{"formula": "[MoO(C2H4NO2)(OH)2(H2O)]⁰(aq)", "case": "octahedral, doublet, ligand bound by 1 amine N and 1 carboxyl O; ligand, in any protonation state: glycinate", "xc": "B3LYP-D4/C-PCM with 12 explicit outer waters", "number of hydrogen bonds accepted from the outer waters": 6}